Computed values

As measured, BN (P63/mmc) has a density of 2.25 g/cm³ (layered, graphite-like) and a cohesive energy of 6.6 eV per atom (hexagonal). boron nitride (space group P6$_{3}$/mmc, No. 194) was studied in r2SCAN+rVV10, where its mass density equals 2.17 g/cm^3, its E$_{hull}$ (compound itself excluded from the hull) equals 14 meV atom⁻¹ and its cohesion energy equals 6.94 eV atom⁻¹.
Within r2SCAN+rVV10, Cu2Al2Se3S (space group C2) is found to have a mass density of 4.55 g/cm^3, an E$_{hull}$ (compound itself excluded from the hull) of 4 meV atom⁻¹ and a cohesion energy of 4.16 eV atom⁻¹.
Within rev-vdW-DF2, Y$_{4}$Bi$_{3}$Te (space group I4/mmm, No. 139) is found to have a mass density of 7.55 g/cm^3, an E$_{hull}$ (compound itself excluded from the hull) of -2 meV atom⁻¹ and a density of states at the Fermi level of 0.27 per eV per atom.
NaMgBO$_{3}$ (space group P6$_{3}$/mmc, No. 194) was studied in r²SCAN, where its mass density equals 2.86 g/cm^3 and its cohesion energy equals 5.52 eV atom⁻¹.
Within r2SCAN+rVV10, MgZnGe$_{2}$As$_{4}$ (space group I$\bar{4}$, No. 82) is found to have a mass density of 4.75 g/cm^3, an E$_{hull}$ (compound itself excluded from the hull) of 19 meV atom⁻¹ and a cohesion energy of 3.25 eV atom⁻¹.
Within r²SCAN, MnCo6Al5 (space group Cmmm) is found to have a mass density of 6.58 g/cm^3, an E$_{hull}$ (compound itself excluded from the hull) of 16 meV atom⁻¹, a cohesion energy of 4.59 eV atom⁻¹ and a density of states at the Fermi level of 0.37 per eV per atom.
Within vdW-DF3-opt2, ZnBeO$_{2}$ (space group Pna2$_{1}$, No. 33) is found to have a mass density of 4.84 g/cm^3 and an E$_{hull}$ (compound itself excluded from the hull) of 26 meV atom⁻¹.
Within r2SCAN+U+rVV10, PbCu$_{2}$O$_{2}$ (space group C2/c, No. 15) is found to have a mass density of 8.28 g/cm^3 and an E$_{hull}$ (compound itself excluded from the hull) of -8 meV atom⁻¹.